Calculated properties

* Ru thermal ALD on Ru(101̄1) with Ru(acac)2(CO)₂ as precursor and NH₃ as co-reactant, doses: 10 Pa for 2 s then 100 Pa for 10 s, with 5 s purges, acac: acetylacetonate: a mean-field microkinetic model on RPBE//rev-vdW-DF2 (worse than guessing on published processes) (remark: this model missed its lab check; the precursor already loosens a ligand as it lands; the model has no sink for the precursor's carbon, so any that stays limits growth; no growth of Ru; that may be false, as this functional puts deposition too far uphill) net Ru growth per cycle (100 °C) 0.00 atoms/nm², net Ru growth per cycle (200 °C) 0.00 atoms/nm², net Ru growth per cycle (300 °C) 0.00 atoms/nm², net Ru growth per cycle (400 °C) 0.00 atoms/nm²